DFT results

OH-terminated amorphous SiO2 (4.1 OH nm⁻²), reaction [C5H9O2]* + Ru(EtCp)2 → EtCp* + [C5H9O2]Ru(EtCp) (Ru(EtCp)2 = bis(ethylcyclopentadienyl)ruthenium) at a full inhibitor layer of pivalic acid (bound by tBuCOOH + OH* → C5H9O2* + H2O; 2.8 per nm²), A = 1.45 nm², P = 10 Pa
functional: transition-state theory on ωB97M-V//r2SCAN+rVV10
remark: not checked against measurements; from a constrained structure, not a true saddle; one patch of a glass that a learned potential made; the slab has a lower form; with estimated vibrations
log10 of the rate constant of the reaction from the adsorbed state in s⁻¹ (250 °C): -35.5